AlHg2AgSe4 [I-42m, no. 121] | B3PW91 | calculated band gap E_g: 1.2 eV
SnZnCdMgS4 [I-4, no. 82] | HSE06 hybrid DFT | calculated direct band gap: 2.541 eV
HfCr4Al3 [P4/mmm] | HSE06 hybrid DFT (remark: doubtful: it relaxed to a cell whose proportions differ from the given one's by over 8%) | V/N: 16 Å^3/atom
GaCr [P2_1, no. 4] | TM (remark: doubtful: it includes the strain energy of another functional's geometry) | formation energy per atom: 0.0 eV/atom
AlGa4BN6 [R3, no. 146] | PET-OMat-S+D3(BJ) (machine-learned potential) (remark: without LO-TO splitting) | maximum zone-center phonon frequency (no LO-TO splitting): 791 cm⁻¹
Co8Fe2Nb [C2/m, no. 12] | r2SCAN meta-GGA | magnetization M: 1.6 μB/atom
Mo5TiGe2 [P-4m2, no. 115] | SevenNet-0 (machine-learned potential) | bulk modulus B_0: 224 GPa
VW3Te8 [P-6m2, no. 187] | r2SCAN+rVV10 | magnetization M: 0.1 μB/atom
Cd4ZnGaN2 [P-6m2] | r2SCAN+rVV10 | electronic density of states near the Fermi level (within about 0.2 eV): 0.338 states/eV per atom
Nb2MnIn [P4/mmm], -1.5% biaxial strain in the (001) plane | DFT (PBEsol) | calculated band gap E_g: 0.0 eV
CoLiN [Pmn2_1, no. 31] | DFT (PBEsol) | reflectivity R(λ = 589 nm): 54.95 % | refractive index n (λ = 589 nm): 3.082 | Im(ñ) at 589 nm: 3.272 | refractive index n (λ = 193 nm): 1.678 | Im(ñ) at 193 nm: 1.572
Sn4AtI7 [Cm, no. 8], keeping the Pb4AtI7 lattice | HSE06 hybrid DFT | calculated direct band gap: 2.325 eV